Calculated properties

- Sc2RuSi2 (C2/m): r2SCAN meta-GGA absorption of a small sphere in water (400 to 700 nm) 14 μm²/μm³, absorption of a small sphere in water (700 to 1350 nm) 5.4 μm²/μm³